compound & case & method & remark & result \\
\hline
amorphous indium zinc oxide with an atomic In:Zn ratio of 1:1 & O atom (bonded to 2 In and 2 Zn; 3.98 Å from the defect) at interstitial H (charge -1; as a hydroxyl; nearest metals In at 2.6 Å, Zn at 2.6 Å, In at 2.6 Å, Zn at 2.7 Å and In at 2.9 Å) & LAK on r2SCAN geometries & such values missed their lab check; a learned potential made the glass; it may ionize in a larger cell; metals trap two of the electrons, and in HSE06 such forms are almost never as stable as charge +1 & electric quadrupole coupling constant C_Q of the O-17 nucleus 2.51 MHz \\
amorphous form of InGaZnO4 & O atom (bonded to 1 In, 1 Ga and 2 Zn; 3.28 Å from the defect) at interstitial H (charge -1; as H on metal; nearest metals Zn at 1.7 Å, Zn at 1.8 Å, Ga at 3.0 Å, Ga at 3.0 Å and Zn at 3.2 Å) & r2SCAN & such values missed their lab check; a learned potential made the glass; usually not the lowest form at this charge; the sign means little, as η is near 1 & electric quadrupole coupling constant C_Q of the O-17 nucleus -3.11 MHz; electric field gradient asymmetry parameter 0.99 \\
amorphous indium gallium oxide with an atomic In:Ga ratio of 1:1 & O atom (of a hydroxyl; neighbours Ga at 1.96 Å (which has 5 O), In at 2.09 Å (6 O); H at 1.008 Å; 1.01 Å from the defect) at interstitial H (charge +1; as a hydroxyl; nearest metals Ga at 2.5 Å, Ga at 2.7 Å, In at 2.7 Å, In at 2.7 Å and Ga at 2.8 Å) & LAK on r2SCAN geometries & such values missed their lab check; a learned potential made the glass; the sign means little, as η is near 1 & electric quadrupole coupling constant C_Q of the O-17 nucleus -4.77 MHz; electric field gradient asymmetry parameter 0.90 \\
amorphous In-Ga-Zn-O (In:Ga:Zn = 4:2:3) & O atom (bonded to 2 In, 1 Ga and 1 Zn; 2.57 Å from the defect) at an O vacancy (charge +2; the missing O was bonded to 2 In and 2 Zn; nearest metals In at 2.2 Å, Zn at 2.3 Å, Zn at 2.4 Å, In at 2.5 Å and In at 3.4 Å) & r2SCAN & such values missed their lab check; a learned potential made the glass & electric quadrupole coupling constant C_Q of the O-17 nucleus 3.58 MHz; electric field gradient asymmetry parameter 0.63 \\
amorphous In-Ga-Zn-O (In:Ga:Zn = 2:1:1) & O atom (bonded to 3 In and 1 Zn; 2.87 Å from the defect) at interstitial H (charge -1; as a hydroxyl; nearest metals In at 2.6 Å, In at 2.6 Å, Ga at 2.6 Å, In at 3.0 Å and In at 3.1 Å) & r2SCAN & such values missed their lab check; a learned potential made the glass; it may ionize in a larger cell; metals trap two of the electrons, and in HSE06 such forms are almost never as stable as charge +1; includes a lasting rearrangement of the glass & electric quadrupole coupling constant C_Q of the O-17 nucleus -1.05 MHz; electric field gradient asymmetry parameter 0.19 \\
amorphous In-Ga-Zn-O (In:Ga:Zn = 5:1:6) & O atom (bonded to 1 In and 3 Zn; 3.50 Å from the defect) at an O vacancy (charge 0; the missing O was bonded to 1 In and 3 Zn; nearest metals In at 1.5 Å, Zn at 1.8 Å, Zn at 1.9 Å, Zn at 2.6 Å and Zn at 3.0 Å) & HSE06 on r2SCAN geometries & such values missed their lab check; a learned potential made the glass & electric quadrupole coupling constant C_Q of the O-17 nucleus -3.61 MHz \\
amorphous In2O3 & O atom (bonded to 4 In at 2.13 to 2.52 Å), defect-free, quenched sample 4 & r2SCAN with semicore states & such values missed their lab check; a learned potential made the glass & electric quadrupole coupling constant C_Q of the O-17 nucleus -2.29 MHz \\
amorphous indium gallium oxide with an atomic In:Ga ratio of 2:1 & O atom (bonded to 3 In and 1 Ga at 1.95 to 2.39 Å), defect-free, quenched sample 2 & LAK on r2SCAN geometries & such values missed their lab check; a learned potential made the glass & electric quadrupole coupling constant C_Q of the O-17 nucleus 2.48 MHz \\
amorphous In-Ga-Zn oxide (In:Ga:Zn = 3:1:2) & O atom (bonded to 2 In, 1 Ga and 1 Zn at 1.88 to 2.31 Å), defect-free, quenched sample 3 & r2SCAN with semicore states & such values missed their lab check; a learned potential made the glass & electric quadrupole coupling constant C_Q of the O-17 nucleus 3.07 MHz \\
amorphous In-Zn oxide (In:Zn = 5:1) & O atom (bonded to 3 In and 1 Zn; 2.87 Å from the defect) at interstitial H (charge +1; as a hydroxyl; nearest metals Zn at 2.2 Å, In at 2.5 Å, In at 2.5 Å, Zn at 2.7 Å and In at 2.8 Å) & HSE06 on r2SCAN geometries & such values missed their lab check; a learned potential made the glass & electric quadrupole coupling constant C_Q of the O-17 nucleus -1.75 MHz \\
amorphous In-Ga-Zn oxide (In:Ga:Zn = 3:2:1) & O atom (bonded to 2 In and 1 Ga at 1.85 to 2.17 Å), defect-free, quenched sample 2 & HSE06 on r2SCAN geometries & such values missed their lab check; a learned potential made the glass & electric quadrupole coupling constant C_Q of the O-17 nucleus 5.38 MHz \\
amorphous In-Ga-Zn-O (In:Ga:Zn = 1:2:1) & O atom (bonded to 3 In and 1 Ga; to 2 In and 1 Ga without the defect; 3.41 Å from the defect) at interstitial H (charge +1; as a hydroxyl; nearest metals In at 2.7 Å, Ga at 2.9 Å, In at 2.9 Å, Ga at 3.2 Å and Ga at 3.3 Å) & LAK on r2SCAN geometries & such values missed their lab check; a learned potential made the glass; includes a lasting rearrangement of the glass & electric quadrupole coupling constant C_Q of the O-17 nucleus -2.28 MHz \\
amorphous In-Ga-Zn oxide (In:Ga:Zn = 1:1:4) & O atom (bonded to 2 Ga and 2 Zn; 3.79 Å from the defect) at interstitial H (charge +1; as a hydroxyl; nearest metals Zn at 2.3 Å, Ga at 2.4 Å, Ga at 2.7 Å, Zn at 2.8 Å and Zn at 3.2 Å) & r2SCAN & such values missed their lab check; a learned potential made the glass; includes a lasting rearrangement of the glass & electric quadrupole coupling constant C_Q of the O-17 nucleus 3.61 MHz; electric field gradient asymmetry parameter 0.35 \\
amorphous In-Ga-Zn oxide (In:Ga:Zn = 2:1:2) & O atom (bonded to 2 In and 2 Zn; 2.72 Å from the defect) at an O vacancy (charge +2; the missing O was bonded to 2 In, 1 Ga and 1 Zn; nearest metals Ga at 2.1 Å, Zn at 2.4 Å, In at 2.4 Å, In at 2.6 Å and Ga at 3.2 Å) & HSE06 on r2SCAN geometries & such values missed their lab check; a learned potential made the glass & electric quadrupole coupling constant C_Q of the O-17 nucleus -2.38 MHz \\
amorphous gallium zinc oxide with an atomic Ga:Zn ratio of 1:5 & O atom (bonded to 1 Ga and 3 Zn; 3.56 Å from the defect) at interstitial H (charge -1; as H on metal; nearest metals Zn at 1.6 Å, Zn at 2.7 Å, Zn at 2.8 Å, Zn at 3.0 Å and Zn at 3.2 Å) & HSE06 on r2SCAN geometries & such values missed their lab check; a learned potential made the glass; usually not the lowest form at this charge; includes a lasting rearrangement of the glass & electric quadrupole coupling constant C_Q of the O-17 nucleus -2.59 MHz \\
amorphous indium zinc oxide with an atomic In:Zn ratio of 1:2 & O atom (bonded to 2 In and 2 Zn; 3.21 Å from the defect) (the lower in coupling of 2 such) at an O vacancy holding one H (charge -1; as H on metal; the missing O was bonded to 4 In; nearest metals In at 1.9 Å, In at 2.2 Å, In at 2.3 Å, In at 2.7 Å and Zn at 2.9 Å) & LAK on r2SCAN geometries & such values missed their lab check; a learned potential made the glass; it may ionize in a larger cell; metals trap two of the electrons, and in HSE06 such forms are almost never as stable as charge +1; the sign means little, as η is near 1 & electric quadrupole coupling constant C_Q of the O-17 nucleus 1.45 MHz \\
amorphous In-Ga-Zn-O (In:Ga:Zn = 2:2:1) & O atom (bonded to 1 In and 3 Ga; to 3 Ga without the defect; 3.69 Å from the defect) at interstitial H (charge -1; as H on metal; nearest metals Ga at 1.6 Å, In at 1.9 Å, Ga at 2.7 Å, Zn at 3.1 Å and Ga at 3.2 Å) & r2SCAN & such values missed their lab check; a learned potential made the glass; usually not the lowest form at this charge & electric quadrupole coupling constant C_Q of the O-17 nucleus 2.17 MHz; electric field gradient asymmetry parameter 0.69 \\
amorphous In-Ga-Zn-O (In:Ga:Zn = 5:1:3) & O atom (bonded to 2 In, 1 Ga and 1 Zn at 1.98 to 2.18 Å), defect-free, quenched sample 3 & r2SCAN & such values missed their lab check; a learned potential made the glass & electric quadrupole coupling constant C_Q of the O-17 nucleus 1.69 MHz; electric field gradient asymmetry parameter 0.68 \\
amorphous form of Ga2O3 & O atom (bonded to 3 Ga; 3.77 Å from the defect) at an O vacancy holding one H (charge +1; as H on metal; the missing O was bonded to 3 Ga; nearest metals Ga at 1.8 Å, Ga at 2.0 Å, Ga at 2.9 Å, Ga at 3.0 Å and Ga at 3.4 Å) & HSE06 on r2SCAN geometries & such values missed their lab check; a learned potential made the glass & electric quadrupole coupling constant C_Q of the O-17 nucleus 5.38 MHz \\
amorphous In-Ga-Zn-O (In:Ga:Zn = 10:1:1) & O atom (bonded to 4 In; 3.83 Å from the defect) at interstitial H (charge -1; as a hydroxyl; nearest metals Ga at 2.4 Å, In at 2.8 Å, In at 3.0 Å, In at 3.1 Å and In at 3.1 Å) & r2SCAN & such values missed their lab check; a learned potential made the glass; metals trap two of the electrons, and in HSE06 such forms are almost never as stable as charge +1; includes a lasting rearrangement of the glass & electric quadrupole coupling constant C_Q of the O-17 nucleus 2.29 MHz; electric field gradient asymmetry parameter 0.73 \\
amorphous In-Ga-Zn-O (In:Ga:Zn = 1:1:2) & O atom (bonded to 1 In, 1 Ga and 1 Zn; 2.82 Å from the defect) at an O vacancy (charge 0; the missing O was bonded to 2 In and 2 Zn; nearest metals Zn at 1.7 Å, In at 1.7 Å, In at 2.3 Å, Zn at 3.0 Å and Ga at 3.5 Å) & HSE06 on r2SCAN geometries & such values missed their lab check; a learned potential made the glass; the structure isn't a minimum in HSE06 & electric quadrupole coupling constant C_Q of the O-17 nucleus 4.47 MHz \\
amorphous In-Ga-Zn-O (In:Ga:Zn = 2:1:3) & O atom (bonded to 1 In and 3 Zn; 2.58 Å from the defect) at an O vacancy holding one H (charge -1; as H on metal; the missing O was bonded to 1 In, 1 Ga and 2 Zn; nearest metals In at 1.9 Å, Ga at 1.9 Å, Zn at 2.4 Å, Zn at 2.4 Å and Zn at 3.4 Å) & LAK on r2SCAN geometries & such values missed their lab check; a learned potential made the glass; it may ionize in a larger cell; metals trap two of the electrons, and in HSE06 such forms are almost never as stable as charge +1; the sign means little, as η is near 1 & electric quadrupole coupling constant C_Q of the O-17 nucleus -1.48 MHz \\
amorphous indium zinc oxide with an atomic In:Zn ratio of 1:3 & O atom (bonded to 4 Zn; 3.63 Å from the defect) at interstitial H (charge -1; as a hydroxyl; nearest metals Zn at 2.4 Å, Zn at 2.4 Å, In at 2.5 Å, In at 2.6 Å and Zn at 3.4 Å) & r2SCAN & such values missed their lab check; a learned potential made the glass; it may ionize in a larger cell; metals trap two of the electrons, and in HSE06 such forms are almost never as stable as charge +1 & electric quadrupole coupling constant C_Q of the O-17 nucleus -1.07 MHz; electric field gradient asymmetry parameter 0.54 \\
amorphous In-Ga-Zn oxide (In:Ga:Zn = 1:3:2) & O atom (bonded to 1 In and 3 Ga; to 3 Ga without the defect; 2.40 Å from the defect) at an O vacancy holding two H (charge +2; as one H on metal and a hydroxyl; the missing O was bonded to 2 In and 1 Ga; nearest metals Ga at 1.9 Å, In at 2.1 Å, In at 2.2 Å, Ga at 3.2 Å and Ga at 3.2 Å) & HSE06 on r2SCAN geometries & such values missed their lab check; a learned potential made the glass & electric quadrupole coupling constant C_Q of the O-17 nucleus 3.70 MHz \\